Computed values

| Formula | Space group | System | Theory | Result |
|---|---|---|---|---|
| CrFeSb₈ | C2/c | - | DFT (PBE) | lattice parameter a 6.322 Å; unit-cell edge length b 12.68 Å; lattice parameter c 13.52 Å; cell angle beta (conventional cell) 93.50 degrees |
| ordered IrSi₀.₂₅Ge₀.₇₅ | Cm | on the lattice of Co4SiGe3 | DFT (PBE) | DOS within ~0.2 eV of EF 0.346 states/eV per atom |